(1 1 0) Y₃PdZn₂ surface (No. 123), film thickness 7.5 Å
functional: HSE
remark: doubtful
N(E) within ~0.2 eV of EF: 0.765 states/eV per atom

Pd2GaS3 (Cm)
functional: GGA-PBEsol
formation energy per atom: -0.45 eV/atom

Zr₄AlIn (No. 38)
functional: r²SCAN
mean atomic volume: 21.5 Å3/atom

BaAg₂SnS₂Se₂ (No. 5)
functional: GGA-PBEsol
bulk modulus B: 38 GPa

(112̄0) Zr₃NbAl₂C₂ surface (No. 156), film thickness 4.8 Å
functional: GGA-PBEsol
calculated bandgap energy: 0.00 eV

Fe₅Si (No. 164), Al_Si defect, 1 in every 6 substituted
functional: GAM
N(E) within ~0.4 eV of EF: 0.683 states/eV per atom
spin polarization near the Fermi level: -39.82 %
total spin magnetic moment of the cell: 71.71 Bohr magnetons
largest local spin magnetic moment μ_spin: 2.585 Bohr magnetons

Ga2SeS (Cm), sheet, 2 layers
functional: rVV10
cleavage energy: 0.32 J m⁻²

(0 0 1) In₄Bi surface (No. 12), film thickness 16.5 Å
functional: HSE
vacuum work function: 3.94 eV

(1 1 0) half-Heusler TiIrAs surface (No. 216), film thickness 10.4 Å
functional: HSE
electron affinity χ: 3.98 eV

Ga3Bi (P63/mmc), (0001) surface, 6.9 Å film
functional: PET-OMat-S (machine-learned potential)
surface energy σ: 0.32 J m⁻²

(101̄1) Nb₂Co₃Zn₂ surface (No. 166), film thickness 10.7 Å
functional: r²SCAN+rVV10
N(E) within ~0.2 eV of EF: 0.497 states/eV per atom
spin polarization near the Fermi level: 16.84 %
largest local spin magnetic moment μ_spin: 1.520 Bohr magnetons

(0 1 0) Sc₆ZnSe₅ surface (No. 12), film thickness 5.7 Å
functional: r²SCAN
N(E) within ~0.2 eV of EF: 0.574 states/eV per atom